Calculations on a neutral Mg vacancy (site 3 of 3) in Mg5Sc3 [Cmmm] (32-atom cell, Mg-rich) with PBEsol yield a formation energy of 1.6 eV.

With optB88-vdW, we obtain for a neutral Li monovacancy (site 3 of 3) in Br6Li3Lu [C2, monoclinic] (30 atoms per supercell, pure elements as reference) (remark: doubtful: it includes the strain energy of another functional's geometry) a formation energy of 4.1 eV.

Calculations on a neutral Ru-on-Al antisite (site 4 of 6) in Ru3IrCu2Al6 [P4mm] (48-atom cell, from the pure elements) with SG4 (remark: doubtful: it includes the strain energy of another functional's geometry) yield a formation energy of 2.1 eV.

With r2SCAN+D3(BJ), we obtain for a neutral P vacancy in InAl2NP2 [Imm2] (30-atom cell, from the pure elements) (remark: doubtful: it includes the strain energy of another functional's geometry) a formation energy of 3.9 eV.

Calculations on a neutral Tc monovacancy (6-fold site) in MgZn2-type ScTc2 (36-atom supercell, Sc-rich conditions) with optB88-vdW (remark: doubtful: it includes the strain energy of another functional's geometry) yield a formation energy of 1.9 eV.

With revTPSS, we obtain for neutral antisite Nb on the Ge sublattice (next to 8 Ge, 2 Nb, 1 Si and 3 Ti) in Ge5NbSi3Ti3 [P2, monoclinic] (36 atoms per supercell, pure elements as reference) (remark: doubtful: it includes the strain energy of another functional's geometry) a formation energy of 1.7 eV.

Calculations on neutral interstitial Li in Ba2CuHgO4 [P4/mmm, tetragonal] (32 atoms per supercell, pure elements as reference) with PBEsol yield a formation energy of -0.3 eV.

Calculations on a neutral In monovacancy (next to 3 As and 1 Sb) in Al3As4In4Sb3 [Cm, monoclinic] (42 atoms per supercell, pure elements as reference) with r2SCAN (remark: doubtful) yield a formation energy of 2.0 eV.

With rev-vdW-DF2, we obtain for a neutral native Zr interstitial in Se7TaTeZr3 [Cm, monoclinic] (36 atoms per supercell, pure elements as reference) (remark: doubtful: it includes the strain energy of another functional's geometry) a formation energy of -1.5 eV.

Calculations on neutral antisite Zr on the I sublattice (site 2 of 2) in I6RuZr [P31m, trigonal] (24 atoms per supercell, pure elements as reference) with r2SCAN+rVV10 (remark: doubtful) yield a formation energy of 2.8 eV.

Calculations on neutral antisite Al on the Zn sublattice in Al2Cu3Zn [Imma, orthorhombic] (24 atoms per supercell, pure elements as reference) with r2SCAN+D3(BJ) (remark: doubtful: it includes the strain energy of another functional's geometry) yield a formation energy of 0.1 eV.

Calculations on a neutral As vacancy (next to 6 Nb) in TaNb7As2P6 [Cm] (32-atom cell, from the pure elements) with MACE-MPA-0 (machine-learned potential) yield a formation energy of 2.8 eV.

Calculations on a neutral O interstitial in In2Ga5As6Sb [R3m] (42-atom cell, from the pure elements) with LDA (remark: doubtful: it includes the strain energy of another functional's geometry) yield a formation energy of -1.2 eV.

With rev-vdW-DF2, we obtain for a neutral Mg monovacancy (site 3 of 3) in ordered SrMg2Sn0.5Ge1.5 [P-4m2, tetragonal] (30 atoms per supercell, pure elements as reference) (remark: doubtful: it includes the strain energy of another functional's geometry) a formation energy of 0.3 eV.

Calculations on a neutral Os monovacancy in F4O2OsRb2 [C2/m, monoclinic] (36 atoms per supercell, pure elements as reference) with PBEsol (remark: doubtful) yield a formation energy of 6.5 eV.

Calculations on a neutral Cu monovacancy (site 7 of 7) in AuCu14Rh [Amm2, orthorhombic] (48 atoms per supercell, pure elements as reference) with vdW-DF-C09 (remark: doubtful: it includes the strain energy of another functional's geometry) yield a formation energy of 1.6 eV.